DFT-r2SCAN run on rhombohedral GaTi3VSe8 (space group R3m) finished: logarithmic derivative of the magnetic moment with respect to volume = 0.57, bulk modulus of elasticity = 57.2 GPa